Calculations on hexagonal Fe8MnP (#194) with DFT (r2SCAN) yield a largest atomic moment of 2.85 μB, a magnetisation of 2.31 T, a size of the spin polarisation at Fermi level of 21 % and a lead of parallel spins over the best other order of 25 meV per magnetic atom. With DFT (r2SCAN), we obtain for monoclinic ScPt2CuO6 (#3) a largest atomic moment of 0.64 μB and a lead of parallel spins over the best other order of -5 meV per magnetic atom.